1. gas-phase ion-pair formation e⁻ + i-C3F7CN → i-C3F7⁺ + CN⁻ + e⁻, parent molecule: heptafluoroisobutyronitrile: B2GP-PLYP-D3(BJ)//ωB97X-D3(BJ) (remark: not checked against measurements) thermochemical threshold energy at 0 K 10.84 eV
2. surface reaction MoCl4_ads → MoCl3_ads + Cl_ads on Mo(110) with 8.0 × 10¹⁴ cm⁻² of preadsorbed Cl, 1.12 nm² cell: rev-vdW-DF2 (remark: the barrier may be far too high, as the path may not begin at the reactant's lowest pose) Mo-Cl distance in the transition state (breaking bond) 2.75 Å, magnitude of the transition state's imaginary frequency (rigid slab) 76 cm-1, net Bader charge on the adsorbate in the transition state -1.05 e, zero-point correction to the forward barrier -0.02 eV
3. amorphous Ta2O5 with 4.7 OH/nm², reaction SiMe3(NMe2) → SiC5H15N(H)* (in which the surface's O-H bond parts, with what it took from the surface in brackets; SiMe3(NMe2) = (dimethylamino)trimethylsilane), 1.27 nm² cell: r²SCAN+rVV10 (remark: one patch of a glass that a learned potential made; the slab has a lower form) length of the new N-H bond in the product 1.06 Å
4. neutral He atom interacting with a neutral Te atom in vacuum, lowest electronic state found, relative to the separate atoms: scalar-relativistic r²SCAN (remark: not checked against measurements) interaction energy (2.4 Å apart) 0.347 eV, interaction energy (2.6 Å apart) 0.185 eV, interaction energy (2.8 Å apart) 0.098 eV, interaction energy (3 Å apart) 0.051 eV
5. bare W(110) slab, bis(ethylcyclopentadienyl)ruthenium adsorbed on a full inhibitor layer of acetylacetone (enol) (bound by Hacac → C5H7O2* + ½ H2; 2.7 per nm²), 1.48 nm² cell: r²SCAN+rVV10 (remark: not checked against measurements) molecular adsorption energy (negative if bound) -0.79 eV
6. oxygen vacancy with incorporated nitrogen near the interface between amorphous Al2O3 and the amorphous In3GaZn2O8 beneath it, 6.7 Å into the amorphous In3GaZn2O8 from interface 2: HSE06 (remark: one site in one model; this method missed its lab check) isotropic N-14 hyperfine coupling of the atom with the most spin (charge state +3) 21.4 MHz
7. hydrogenated amorphous silicon nitride (SiN:H) with 20% H (modelled as Si44N62H26), one Ne atom, at one cell's bottleneck, in a ring of 9 Si and 9 N atoms, centred 1.67 Å from the nearest atom of the undisturbed glass, closest contact Ne to H 2.04 Å: r²SCAN+rVV10 (remark: not checked against measurements; the glass is a bond-switching model) barrier to permeation (highest point of the easiest path through the glass, relative to the free gas) 0.48 eV, barrier to diffusion (highest point of the easiest path through the glass, relative to the lowest site) 0.62 eV, zero-point correction to the barrier to permeation 0.03 eV
8. 180° polarization domain wall on (10-10) in wurtzite-structure Al0.917Gd0.083N, the zigzag inversion boundary IDB*, one random arrangement of 216 sites: r²SCAN on r²SCAN+rVV10 geometries (remark: not checked against measurements) wall energy 179 mJ/m², mean barrier for the wall to move one step, held flat 539 mJ/m²
9. neutral Ni atom interacting with a neutral Cd atom in vacuum, lowest electronic state found: scalar-relativistic r²SCAN energy of the next electron configuration found above the lowest (2 Å apart) 0.20 eV, energy of the next electron configuration found above the lowest (2.2 Å apart) 0.20 eV, energy of the next electron configuration found above the lowest (2.4 Å apart) 0.17 eV
10. clean Si(100)-p(2×2) with buckled dimers, band of the umbrella of CH3 bonded to N (4 modes per cell) at the reacting site after the step Hf(NEtMe)4 → Hf(NEtMe)3* + NEtMe*, 1.2 nm² cell: r²SCAN+rVV10 (remark: the product may have lower forms) harmonic wavenumber of the band's lowest mode 1411 cm-1, harmonic wavenumber of the band's highest mode 1439 cm-1
11. clean NiAl(110) surface, C atom (bonded to 2 O and C) of intact adsorbed EtCOOH, coverage 1.08 per nm²: r²SCAN+rVV10 shortest bond length C-O 1.24 Å, longest bond length C-O 1.30 Å, bond length C-C 1.49 Å, height above the adsorbate-free surface's top heavy atom 3.1 Å
12. alpha-aluminum oxide, F(O), charge 0, spin 1/2, about C2 symmetry, nucleus: Al with 6 O at 1.82 to 1.99 Å, 2.76 Å from the atom with the most spin, mean of 2 alike: r²SCAN on HSE06 geometries (remark: this charge is never the stable one) quadrupole coupling eQVzz/h of ²⁷Al -3.43 MHz, net spin on the atom (in its Voronoi cell) 0.009 electrons